Simulation summary

RPA@r2SCAN predicts that YVN2 (R-3m) has a formation energy from the elements of -1.33 eV/atom.
PET-OMat-S (machine-learned potential) predicts that Ta<sub>3</sub>NbN<sub>2</sub> (P3m1) has a formation energy from the elements of -0.83 eV/atom.